DFT results

formula  symmetry  theory  result
Rh$_2$Sn  Pnma  DFT (r2SCAN)  4d orbital population per Rh atom (occupied states) 8.4; mean energy of the filled rhodium 4d states measured from the Fermi level -2.43 eV; 5s orbital population per Sn atom (occupied states) 1.3; mean energy of the filled tin 5s states measured from the Fermi level -8.48 eV; 5p orbital population per Sn atom (occupied states) 2.5; mean energy of the filled tin 5p states measured from the Fermi level -4.20 eV
LaAg$_2$Bi$_2$  Cmcm  r²SCAN+rVV10  5d orbital population per La atom (occupied states) 2.2; 4f orbital population per La atom (occupied states) 0.2; mean energy of the filled lanthanum 4f states measured from the Fermi level -1.50 eV; 4d orbital population per Ag atom (occupied states) 9.8; mean energy of the filled silver 4d states measured from the Fermi level -4.88 eV; 6s orbital population per Bi atom (occupied states) 1.7